formula & space group & system & method & remark & Δγ per 1% of sites (dilute random solution estimate) [mJ/m²] \\
\hline
Cu & Fm-3m & Nb on Cu's site at the intrinsic stacking fault on (111) & DFT-r2SCAN & this method missed its lab check & 0.4 \\